Relaxed structures from a DFT study of these cases:
- a regular C-C bond with added S near the interface of SiO2 on the polar faces of 4H-SiC (model 4)
- a regular C-C bond near the interface of SiO2 on the polar faces of 4H-SiC (model 4)

They can include metastable forms and reference structures, such as a clean host or a free molecule. Learned potentials proposed many of the starting structures, and made any amorphous part.

A periodic cell (C92H8O62SSi118, charge -2), relaxed in HSE06:
281
Lattice="11.0972 0 0 -0.4268 11.089 0 -0.2095 -0.4619 25.8273" pbc="T T T"
C 10.208 9.206 0.56
C 1.637 0.387 0.723
C 9.728 1.118 0.727
C 6.701 1.914 0.695
C 0.755 3.325 0.717
C 8.877 4.116 0.662
C 7.168 9.954 0.692
C 3.76 2.57 0.837
C 5.912 4.71 0.812
C 2.934 5.529 0.786
C -0.052 6.276 0.771
C 8.036 7.027 0.804
C 5.061 7.732 0.838
C 2.177 8.558 0.768
C 4.172 10.66 0.755
Si 6.308 0.146 1.27
Si 8.44 2.367 1.312
Si 1.671 6.787 1.321
Si 9.76 7.516 1.324
Si 0.797 9.74 1.325
Si 8.911 10.452 1.271
Si 3.34 0.837 1.391
Si 0.341 1.604 1.356
Si 2.47 3.813 1.37
Si 10.586 4.566 1.355
Si 7.616 5.3 1.389
Si 4.634 6 1.375
Si 6.76 8.234 1.403
Si 5.435 3.053 1.529
Si 3.832 8.967 1.531
C 6.337 0.127 3.197
C 0.352 1.597 3.237
C 8.457 2.348 3.214
C 10.591 4.556 3.24
C 1.65 6.79 3.225
C 9.754 7.523 3.221
C 0.783 9.723 3.219
C 8.9 10.459 3.184
C 3.342 0.844 3.27
C 2.477 3.811 3.259
C 7.612 5.291 3.268
C 4.643 6.015 3.268
C 6.763 8.254 3.274
C 5.464 3.058 3.354
C 3.796 8.986 3.356
Si 9.737 1.103 3.847
Si 1.63 0.361 3.876
Si 6.766 1.832 3.895
Si 3.746 2.572 3.92
Si 0.77 3.323 3.88
Si 8.891 4.06 3.883
Si 5.911 4.797 3.921
Si 2.919 5.541 3.875
Si -0.065 6.29 3.858
Si 8.05 7.023 3.881
Si 5.071 7.741 3.925
Si 2.063 8.497 3.895
Si 10.171 9.238 3.858
Si 7.189 9.984 3.856
Si 4.216 10.726 3.905
C 9.735 1.106 5.732
C 2.913 5.542 5.749
C -0.074 6.283 5.739
C 10.166 9.244 5.737
C 7.182 9.986 5.739
C 1.629 0.366 5.752
C 6.763 1.837 5.769
C 3.758 2.578 5.779
C 0.769 3.321 5.753
C 8.89 4.056 5.757
C 5.909 4.801 5.781
C 8.042 7.021 5.754
C 5.055 7.757 5.783
C 2.055 8.502 5.764
C 4.206 10.726 5.773
Si 8.04 0.61 6.404
Si 5.051 1.354 6.422
Si 2.05 2.096 6.404
Si 10.164 2.825 6.405
Si 7.188 3.564 6.415
Si 4.192 4.307 6.398
Si 1.203 5.046 6.384
Si 9.316 5.783 6.391
Si 6.332 6.53 6.406
Si 3.341 7.264 6.401
Si 0.345 8.009 6.389
Si 8.457 8.753 6.385
Si 5.481 9.491 6.413
Si 2.491 10.23 6.4
Si 10.588 10.97 6.384
C 11.012 -0.109 8.26
C 8.035 0.611 8.279
C 5.048 1.351 8.298
C 2.052 2.106 8.276
C 10.161 2.825 8.295
C 7.184 3.567 8.292
C 4.194 4.303 8.261
C 1.201 5.045 8.257
C 9.306 5.784 8.269
C 6.318 6.54 8.265
C 3.336 7.261 8.275
C 0.339 8.011 8.268
C 8.447 8.758 8.262
C 5.473 9.495 8.299
C 2.488 10.231 8.277
Si 1.627 0.384 8.89
Si 9.723 1.101 8.945
Si 6.759 1.837 8.939
Si 3.768 2.586 8.923
Si 0.77 3.333 8.929
Si 8.887 4.06 8.943
Si 5.895 4.814 8.896
Si 2.915 5.521 8.895
Si -0.08 6.271 8.886
Si 8.018 7.026 8.887
Si 5.04 7.768 8.924
Si 2.059 8.499 8.894
Si 10.151 9.26 8.883
Si 7.18 9.991 8.943
Si 4.19 10.721 8.953
C 1.625 0.394 10.74
C 5.887 4.834 10.733
C -0.076 6.271 10.745
C 8.012 7.032 10.738
C 10.15 9.267 10.741
C 9.706 1.102 10.833
C 6.76 1.826 10.791
C 3.788 2.582 10.783
C 0.767 3.34 10.812
C 8.886 4.069 10.829
C 2.914 5.501 10.753
C 5.028 7.779 10.802
C 2.053 8.49 10.755
C 7.173 9.997 10.833
C 4.178 10.714 10.845
Si 9.735 7.524 11.301
Si 0.774 9.752 11.327
Si 3.329 0.888 11.441
Si 0.323 1.602 11.404
Si 5.529 3.105 11.445
Si 2.51 3.763 11.45
Si 7.582 5.302 11.414
Si 4.608 6.032 11.386
Si 1.647 6.739 11.354
Si 6.748 8.27 11.424
Si 6.312 0.15 11.506
Si 8.421 2.358 11.528
Si 10.589 4.583 11.488
Si 3.73 8.988 11.482
Si 8.879 10.457 11.508
C 9.755 7.533 13.105
C 5.813 3.232 13.154
C 1.696 6.664 13.19
C 0.782 9.744 13.154
C 3.239 0.914 13.322
C 0.305 1.59 13.253
C 7.63 5.399 13.274
C 4.597 6.047 13.252
C 6.756 8.281 13.309
C 6.3 0.164 13.409
C 8.477 2.355 13.43
C 2.521 3.633 13.355
C 3.697 8.991 13.42
C 10.596 4.631 13.467
C 8.889 10.413 13.51
Si 1.558 0.331 13.828
Si 5.911 4.85 13.827
Si 8.117 7.082 13.797
Si 0.743 3.295 13.939
Si 2.95 5.408 13.87
Si -0.015 6.481 13.896
Si 5.053 7.74 13.905
Si 1.883 8.411 13.888
Si 10.316 9.097 13.91
Si 9.729 1.109 13.981
Si 8.827 4.138 13.99
Si 4.136 10.794 14.027
Si 6.638 1.945 14.104
C 3.154 2.3 14.076
Si 7.099 9.982 14.05
H 2.383 2.133 14.817
C 0.359 8.013 15.118
S 4.437 2.261 15.325
O 8.465 7.074 15.415
O 1.372 0.374 15.485
O 5.793 5.023 15.468
O 2.847 5.433 15.507
O 5.343 7.583 15.532
O 9.975 1.125 15.626
O 0.697 3.009 15.593
O 8.643 4.439 15.625
O 4.196 10.35 15.624
O 7.216 1.949 15.7
O 6.802 9.894 15.7
Si 0.368 1.495 16.135
H 0.374 8.065 16.199
Si 8.487 5.829 16.453
Si 5.666 6.284 16.462
Si 5.456 10.163 16.6
Si 2.977 5.492 17.099
Si 6.843 1.814 17.247
O 7.093 6.137 17.288
O 9.82 5.821 17.381
O 4.366 6.287 17.447
O 6.135 0.396 17.496
O 1.518 6.091 17.547
O 0.507 1.445 17.73
O 5.837 2.979 17.742
O 5.004 9.163 17.835
O 3.304 4.129 17.917
Si 0.035 6.241 18.195
O 8.113 1.79 18.288
Si 4.596 3.461 18.636
O -0.257 7.799 18.568
Si 0.276 0.904 19.216
O -0.553 10.406 19.189
Si 4.63 9.643 19.334
O 3.934 -0.289 19.431
O 3.901 2.263 19.43
O 0.086 5.289 19.534
Si 0.025 8.971 19.634
Si 8.562 1.923 19.832
O 5.386 4.37 19.757
O 1.617 9.034 19.832
O 10.189 1.795 19.888
O 1.656 1.011 20.054
Si 3.271 0.993 20.131
O 5.946 10.141 20.081
O 4.081 8.406 20.25
O 2.305 6.496 20.265
O 7.935 3.347 20.358
Si 1.118 5.488 20.739
Si 2.581 8.045 20.662
O 8.075 0.756 20.873
Si 6.473 3.885 20.855
O 8.209 9.224 20.953
O 10.569 8.5 21.086
Si 7.091 10.362 21.147
O 1.813 4.175 21.391
O 5.853 2.597 21.61
O 3.682 1.1 21.716
O 8.61 6.733 21.762
Si 9.16 8.252 21.803
O 6.602 5.113 21.9
O 0.416 6.197 22.018
O 2.182 8.209 22.245
Si 4.594 2.172 22.496
O 6.573 10.063 22.657
Si 7.515 6.096 22.773
O 3.798 3.519 22.918
Si 2.446 4.363 22.885
Si 1.399 7.02 23.034
O 2.602 5.934 23.322
O 6.645 7.364 23.387
O 9.199 8.57 23.408
Si 6.25 8.926 23.76
O 5.198 1.564 23.884
O 8.251 5.178 23.929
O 4.643 9.021 23.978
O 0.967 1.41 24.128
O 7.652 2.554 24.074
O 10.119 3.256 24.111
O 1.486 3.883 24.067
O -0.005 10.043 24.088
O 2.97 -0.348 24.163
O 0.332 7.456 24.175
Si 10.38 8.669 24.523
Si 8.653 3.729 24.605
Si 1.472 -0.006 24.7
Si 0.47 2.835 24.701
Si 6.262 2.283 24.873
Si 3.463 9.618 24.896
O 7.036 9.425 25.084
O 5.736 3.838 25.238
O 2.444 8.331 25.224
H 9.525 0.668 25.456
H 2.755 5.077 25.524
H -0.263 5.801 25.505
H 7.784 6.563 25.543
H 3.618 2.118 25.573
H 4.793 7.28 25.574

A periodic cell (C92H8O62SSi118, charge -2), relaxed in HSE06:
281
Lattice="11.0972 0 0 -0.4268 11.089 0 -0.2095 -0.4619 25.8273" pbc="T T T"
C 8.873 4.114 0.649
C 10.209 9.202 0.558
C 1.634 0.385 0.72
C 9.727 1.115 0.72
C 6.697 1.908 0.69
C 0.751 3.323 0.711
C 7.165 9.95 0.674
C 3.759 2.566 0.832
C 5.912 4.704 0.804
C 2.935 5.526 0.779
C -0.051 6.273 0.765
C 8.038 7.023 0.794
C 5.062 7.727 0.833
C 2.177 8.554 0.767
C 4.171 10.655 0.75
Si 6.308 0.142 1.259
Si 0.34 1.602 1.348
Si 8.437 2.365 1.297
Si 10.583 4.562 1.342
Si 1.672 6.782 1.313
Si 9.761 7.512 1.315
Si 0.796 9.737 1.317
Si 8.91 10.448 1.256
Si 3.34 0.833 1.381
Si 2.468 3.809 1.357
Si 7.617 5.295 1.377
Si 4.636 5.995 1.365
Si 6.763 8.23 1.389
Si 5.436 3.048 1.52
Si 3.833 8.963 1.524
C 6.343 0.122 3.192
C 0.356 1.593 3.232
C 8.462 2.344 3.207
C 10.594 4.552 3.232
C 1.655 6.785 3.22
C 9.758 7.518 3.216
C 0.788 9.719 3.214
C 8.904 10.454 3.176
C 3.348 0.84 3.264
C 5.469 3.054 3.349
C 2.482 3.807 3.252
C 7.616 5.288 3.261
C 4.648 6.01 3.262
C 6.769 8.25 3.266
C 3.803 8.98 3.352
Si 9.742 1.099 3.837
Si -0.06 6.285 3.848
Si 10.177 9.233 3.848
Si 7.196 9.98 3.847
Si 1.635 0.357 3.866
Si 6.773 1.827 3.885
Si 3.751 2.568 3.909
Si 0.775 3.32 3.868
Si 8.895 4.056 3.872
Si 5.918 4.791 3.912
Si 2.925 5.535 3.865
Si 8.055 7.018 3.873
Si 5.079 7.735 3.915
Si 2.068 8.494 3.885
Si 4.223 10.722 3.896
C 1.639 0.361 5.747
C 9.744 1.1 5.728
C 0.778 3.317 5.745
C 2.924 5.538 5.744
C -0.065 6.279 5.734
C 10.176 9.238 5.732
C 7.194 9.981 5.738
C 6.773 1.833 5.766
C 3.768 2.574 5.773
C 8.898 4.052 5.752
C 5.919 4.795 5.778
C 8.05 7.015 5.752
C 5.068 7.749 5.778
C 2.064 8.498 5.757
C 4.217 10.721 5.769
Si 8.049 0.606 6.4
Si 5.062 1.35 6.414
Si 2.06 2.092 6.393
Si 10.173 2.82 6.392
Si 7.198 3.559 6.409
Si 4.203 4.302 6.391
Si 1.214 5.043 6.373
Si 9.327 5.778 6.381
Si 6.342 6.52 6.405
Si 3.351 7.262 6.388
Si 0.356 8.005 6.381
Si 8.469 8.746 6.379
Si 5.493 9.483 6.403
Si 2.502 10.226 6.39
Si 10.598 10.964 6.376
C 1.217 5.043 8.249
C -0.069 -0.117 8.256
C 8.047 0.609 8.285
C 5.063 1.348 8.296
C 2.067 2.103 8.267
C 10.173 2.821 8.283
C 7.198 3.562 8.297
C 4.208 4.297 8.26
C 9.323 5.778 8.264
C 6.331 6.521 8.276
C 3.351 7.263 8.262
C 0.357 8.007 8.265
C 8.465 8.747 8.263
C 5.492 9.484 8.29
C 2.504 10.229 8.272
Si 1.646 0.385 8.884
Si 9.746 1.097 8.932
Si 6.766 1.837 8.94
Si 3.777 2.581 8.91
Si 0.785 3.327 8.912
Si 8.907 4.057 8.928
Si 5.903 4.793 8.91
Si 2.932 5.524 8.878
Si -0.061 6.267 8.878
Si 8.034 7.014 8.882
Si 5.053 7.758 8.914
Si 2.076 8.498 8.885
Si 10.172 9.253 8.881
Si 7.198 9.981 8.93
Si 4.211 10.715 8.938
C 1.649 0.398 10.737
C 2.937 5.514 10.73
C -0.054 6.267 10.742
C 8.029 7.012 10.742
C 10.179 9.259 10.748
C 9.735 1.095 10.829
C 6.769 1.84 10.822
C 3.781 2.576 10.776
C 0.781 3.337 10.792
C 8.913 4.065 10.823
C 5.897 4.792 10.779
C 5.049 7.765 10.801
C 2.076 8.494 10.753
C 7.204 9.983 10.822
C 4.213 10.708 10.829
Si 1.669 6.742 11.348
Si 9.758 7.513 11.303
Si 0.808 9.762 11.337
Si 0.359 1.609 11.394
Si 2.508 3.796 11.432
Si 7.597 5.284 11.408
Si 4.615 6.025 11.393
Si 6.769 8.256 11.411
Si 6.345 0.125 11.475
Si 3.353 0.871 11.45
Si 8.466 2.349 11.484
Si 5.469 3.063 11.463
Si 10.623 4.58 11.488
Si 3.754 8.983 11.471
Si 8.909 10.449 11.502
C 9.752 7.515 13.112
C 0.347 1.617 13.245
C 1.708 6.684 13.187
C 0.851 9.808 13.166
C 7.561 5.276 13.285
C 4.594 6.025 13.267
C 6.779 8.254 13.29
C 6.345 0.132 13.379
C 3.403 1.067 13.39
C 8.45 2.37 13.397
C 5.268 3.002 13.394
C 2.66 3.637 13.357
C 3.728 8.979 13.423
C 10.653 4.614 13.471
C 8.922 10.417 13.504
C 3.776 2.57 13.625
Si 8.098 7.021 13.788
Si 1.664 0.427 13.87
Si 5.801 4.761 13.907
Si 2.932 5.435 13.917
Si 0.004 6.483 13.905
Si 5.087 7.715 13.901
Si 1.9 8.428 13.894
Si 10.355 9.114 13.902
Si 9.772 1.116 13.975
Si 6.714 1.882 14.033
Si 0.865 3.282 13.964
Si 8.867 4.123 14.007
Si 7.144 9.947 14.041
Si 4.179 10.76 13.968
C 0.375 8.025 15.11
O 8.45 7.009 15.392
O 1.36 0.377 15.493
O 5.666 4.941 15.532
O 5.41 7.546 15.505
O 10 1.203 15.598
O 0.754 3.02 15.593
O 8.63 4.393 15.632
O 2.818 5.465 15.554
O 4.295 10.541 15.595
O 6.967 1.929 15.656
O 6.831 9.869 15.681
Si 0.413 1.528 16.176
H 0.385 8.09 16.19
Si 8.467 5.792 16.464
Si 5.624 6.26 16.488
Si 5.51 10.191 16.604
H 4.014 0.953 16.927
S 3.335 2.093 16.946
Si 2.907 5.614 17.172
Si 6.832 1.848 17.27
O 7.066 6.095 17.268
O 9.797 5.825 17.371
O 4.321 6.405 17.427
O 6.258 0.367 17.541
O 1.445 6.281 17.514
O 0.343 1.438 17.762
O 5.872 2.981 17.827
O 4.929 9.205 17.782
O 8.181 1.84 18.21
O 3.15 4.396 18.174
Si -0.018 6.3 18.212
Si 4.39 3.321 18.534
O -0.393 7.831 18.616
O 10.461 10.427 19.241
Si 0.212 0.921 19.265
Si 4.587 9.672 19.307
O 3.944 -0.213 19.429
O 0.071 5.301 19.506
O 5.292 4.339 19.668
Si -0.041 8.999 19.67
Si 8.521 1.956 19.799
O 3.831 2.41 19.774
O 1.561 9.049 19.801
O 10.145 1.828 19.951
O 5.946 10.052 20.038
O 1.605 0.987 20.084
Si 3.222 1.016 20.196
O 2.265 6.515 20.246
O 4.017 8.432 20.196
O 7.853 3.352 20.308
Si 2.53 8.063 20.634
Si 1.101 5.485 20.718
O 7.999 0.753 20.789
Si 6.358 3.891 20.763
O 8.211 9.237 20.962
O 10.563 8.521 21.141
Si 7.065 10.354 21.112
O 1.772 4.172 21.385
O 5.827 2.618 21.636
O 3.653 1.001 21.792
O 6.551 5.131 21.82
O 8.592 6.735 21.755
Si 9.138 8.252 21.822
O 0.391 6.198 21.996
O 2.155 8.219 22.224
Si 4.561 2.147 22.482
O 6.544 10.063 22.629
Si 7.466 6.075 22.719
O 3.74 3.477 22.932
Si 2.418 4.357 22.87
Si 1.381 7.018 23.004
O 2.586 5.934 23.293
O 6.623 7.359 23.362
O 9.172 8.56 23.43
Si 6.238 8.921 23.735
O 5.177 1.555 23.887
O 8.198 5.153 23.889
O 4.632 9.013 23.971
O 0.969 1.417 24.126
O 7.647 2.523 24.076
O 10.101 3.247 24.105
O 1.45 3.913 24.067
O -0.027 10.051 24.091
O 2.956 -0.36 24.168
O 0.329 7.46 24.162
Si 10.373 8.666 24.516
Si 8.629 3.722 24.579
Si 1.462 -0.004 24.693
Si 0.457 2.841 24.689
Si 6.247 2.27 24.856
Si 3.457 9.611 24.889
O 7.022 9.423 25.066
O 5.735 3.83 25.234
O 2.446 8.32 25.227
H 9.526 0.667 25.449
H 2.754 5.074 25.516
H -0.258 5.802 25.499
H 7.789 6.555 25.531
H 3.621 2.114 25.567
H 4.794 7.278 25.569

A periodic cell (C92H8O62SSi118), relaxed in HSE06:
281
Lattice="11.0972 0 0 -0.4268 11.089 0 -0.2095 -0.4619 25.8273" pbc="T T T"
C 10.211 9.212 0.569
C 1.643 0.391 0.731
C 9.735 1.121 0.732
C 6.705 1.915 0.694
C 0.759 3.328 0.727
C 8.881 4.122 0.656
C 7.172 9.957 0.683
C 3.767 2.571 0.847
C 5.92 4.71 0.818
C 2.944 5.531 0.797
C -0.043 6.28 0.778
C 8.045 7.027 0.805
C 5.068 7.733 0.844
C 2.183 8.561 0.776
C 4.177 10.662 0.762
Si 6.315 0.147 1.267
Si 8.446 2.371 1.305
Si 1.681 6.788 1.324
Si 9.769 7.519 1.324
Si 0.803 9.744 1.326
Si 8.916 10.455 1.267
Si 3.347 0.838 1.395
Si 0.348 1.606 1.36
Si 2.477 3.814 1.373
Si 10.591 4.568 1.354
Si 7.624 5.301 1.389
Si 4.644 6.001 1.378
Si 6.769 8.236 1.396
Si 5.443 3.053 1.531
Si 3.84 8.968 1.533
C 6.353 0.124 3.203
C 0.365 1.596 3.246
C 8.47 2.346 3.219
C 10.603 4.554 3.247
C 1.665 6.788 3.234
C 9.766 7.521 3.229
C 0.797 9.723 3.227
C 8.913 10.458 3.189
C 3.357 0.843 3.281
C 2.491 3.809 3.27
C 7.625 5.289 3.276
C 4.658 6.012 3.277
C 6.778 8.253 3.276
C 5.478 3.055 3.364
C 3.812 8.983 3.365
Si 9.751 1.101 3.846
Si 1.644 0.36 3.877
Si 6.782 1.828 3.894
Si 3.76 2.57 3.924
Si 0.784 3.321 3.88
Si 8.905 4.056 3.881
Si 5.926 4.793 3.922
Si 2.934 5.538 3.876
Si -0.051 6.288 3.855
Si 8.063 7.02 3.88
Si 5.088 7.737 3.923
Si 2.078 8.496 3.894
Si 10.186 9.237 3.856
Si 7.205 9.982 3.854
Si 4.233 10.724 3.905
C 9.756 1.099 5.745
C -0.054 6.279 5.746
C 10.188 9.24 5.746
C 7.206 9.979 5.75
C 1.651 0.364 5.763
C 6.782 1.83 5.783
C 3.778 2.573 5.796
C 0.79 3.316 5.764
C 8.908 4.049 5.766
C 5.927 4.792 5.795
C 2.934 5.537 5.762
C 8.058 7.014 5.765
C 5.078 7.747 5.793
C 2.077 8.499 5.772
C 4.23 10.722 5.785
Si 8.062 0.602 6.404
Si 5.072 1.35 6.427
Si 2.071 2.093 6.408
Si 10.186 2.819 6.401
Si 7.208 3.556 6.413
Si 4.211 4.301 6.404
Si 1.223 5.043 6.381
Si 9.337 5.777 6.383
Si 6.352 6.515 6.412
Si 3.361 7.26 6.398
Si 0.367 8.005 6.384
Si 8.483 8.743 6.383
Si 5.506 9.48 6.406
Si 2.514 10.227 6.395
Si 10.613 10.964 6.385
C -0.047 -0.118 8.277
C 8.065 0.599 8.298
C 5.074 1.346 8.326
C 2.078 2.105 8.297
C 10.189 2.817 8.305
C 7.209 3.553 8.306
C 4.214 4.296 8.287
C 1.223 5.043 8.264
C 9.331 5.773 8.27
C 6.34 6.509 8.293
C 3.36 7.257 8.284
C 0.369 8.006 8.272
C 8.484 8.738 8.274
C 5.509 9.475 8.301
C 2.519 10.23 8.281
Si 1.667 0.38 8.899
Si 9.765 1.09 8.935
Si 6.791 1.829 8.938
Si 3.785 2.584 8.936
Si 0.794 3.336 8.928
Si 8.916 4.054 8.928
Si 5.918 4.779 8.916
Si 2.93 5.522 8.893
Si -0.059 6.269 8.874
Si 8.047 7.005 8.885
Si 5.066 7.749 8.916
Si 2.085 8.503 8.884
Si 10.191 9.249 8.888
Si 7.218 9.966 8.927
Si 4.227 10.698 8.935
C -0.061 6.275 10.739
C 8.039 6.999 10.75
C 1.685 0.4 10.771
C 9.768 1.083 10.838
C 6.804 1.819 10.827
C 3.788 2.582 10.838
C 0.788 3.353 10.829
C 8.914 4.059 10.826
C 5.906 4.763 10.8
C 2.925 5.511 10.764
C 5.063 7.739 10.806
C 2.085 8.507 10.754
C 10.202 9.258 10.763
C 7.227 9.959 10.822
C 4.238 10.681 10.832
Si 1.65 6.773 11.327
Si 9.758 7.519 11.31
Si 3.404 0.85 11.442
Si 0.384 1.613 11.415
Si 7.602 5.277 11.412
Si 4.619 6.004 11.399
Si 6.781 8.234 11.416
Si 0.823 9.77 11.365
Si 6.381 0.092 11.468
Si 8.511 2.334 11.476
Si 5.505 3.026 11.453
Si 2.499 3.808 11.481
Si 10.6 4.602 11.483
Si 3.77 8.948 11.464
Si 8.927 10.435 11.5
C 1.63 6.816 13.149
C 9.729 7.545 13.12
C 0.858 9.872 13.21
C 3.536 0.858 13.341
C 0.389 1.643 13.271
C 7.521 5.264 13.29
C 4.572 5.976 13.269
C 6.78 8.217 13.302
C 6.404 0.07 13.369
C 8.56 2.343 13.396
C 5.508 2.896 13.351
C 2.321 3.95 13.397
C 3.751 8.883 13.425
C 10.531 4.688 13.459
C 8.937 10.401 13.504
Si 8.096 6.999 13.8
Si 1.732 0.485 13.897
Si 5.786 4.719 13.917
Si 2.84 5.656 13.881
Si -0.036 6.532 13.909
Si 5.103 7.65 13.911
Si 1.878 8.48 13.919
Si 10.355 9.132 13.912
Si 4.26 10.593 13.937
Si 9.828 1.07 13.977
Si 6.89 1.797 13.986
C 4.313 2.075 14.001
Si 0.643 3.374 13.967
Si 8.82 4.133 14.007
Si 7.175 9.896 14.049
S 3.2 3.166 14.759
H 4.724 1.662 14.934
C 0.362 8.049 15.134
O 8.454 6.967 15.405
O 1.528 0.565 15.536
O 5.689 4.909 15.543
O 2.748 5.784 15.515
O 5.394 7.498 15.528
O 10.04 1.066 15.617
O 7.016 1.884 15.623
O 0.53 3.11 15.608
O 8.592 4.352 15.638
O 4.285 10.525 15.581
O 6.817 9.821 15.683
Si 0.395 1.571 16.166
H 0.339 8.11 16.214
Si 8.473 5.75 16.477
Si 5.638 6.221 16.509
Si 5.49 10.143 16.601
Si 2.914 5.606 17.116
Si 6.747 1.813 17.213
O 7.073 6.049 17.294
O 9.807 5.754 17.377
O 6.251 0.325 17.525
O 5.526 2.822 17.52
O 4.346 6.316 17.488
O 1.461 6.147 17.606
O 0.511 1.497 17.753
O 3.235 4.164 17.798
O 4.905 9.168 17.781
O 8.004 1.991 18.228
Si -0.031 6.238 18.247
Si 4.476 3.444 18.574
O -0.382 7.789 18.578
O 10.492 10.406 19.134
Si 0.226 0.899 19.218
Si 4.574 9.633 19.313
O 3.932 -0.243 19.429
O 3.724 2.318 19.412
O 5.412 4.309 19.603
O 0.021 5.277 19.568
Si -0.037 8.976 19.619
O 10.106 1.783 19.831
Si 8.489 1.967 19.79
O 1.564 9.017 19.761
O 5.933 10.029 20.034
O 1.589 0.966 20.088
Si 3.207 1.005 20.149
O 4.005 8.393 20.194
O 2.242 6.483 20.262
O 7.916 3.386 20.367
Si 2.511 8.04 20.634
O 7.946 0.772 20.756
Si 6.436 3.913 20.808
Si 1.061 5.481 20.771
O 8.228 9.283 20.956
O 10.557 8.524 21.09
Si 7.048 10.358 21.109
O 1.769 4.174 21.416
O 5.792 2.641 21.561
O 3.651 1.131 21.715
O 8.578 6.766 21.739
O 6.543 5.171 21.818
Si 9.144 8.279 21.81
O 0.371 6.207 22.041
O 2.131 8.229 22.213
Si 4.57 2.204 22.494
O 6.537 10.078 22.626
Si 7.476 6.111 22.735
O 3.781 3.549 22.923
Si 2.424 4.385 22.901
Si 1.373 7.041 23.033
O 2.583 5.962 23.308
O 6.623 7.38 23.369
O 9.188 8.58 23.415
Si 6.236 8.942 23.747
O 5.197 1.588 23.865
O 8.203 5.167 23.879
O 4.632 9.032 23.975
O 0.974 1.429 24.134
O 7.653 2.548 24.07
O 10.119 3.277 24.111
O 1.484 3.911 24.099
O -0.021 10.066 24.098
O 2.966 -0.341 24.168
O 0.327 7.479 24.188
Si 10.371 8.688 24.529
Si 8.643 3.739 24.587
Si 1.469 0.008 24.703
Si 0.466 2.85 24.708
Si 6.262 2.286 24.868
Si 3.459 9.626 24.901
O 7.029 9.44 25.071
O 5.742 3.84 25.245
O 2.447 8.334 25.233
H 9.537 0.671 25.461
H 2.766 5.076 25.534
H -0.251 5.806 25.512
H 7.797 6.558 25.542
H 3.625 2.118 25.582
H 4.797 7.281 25.579
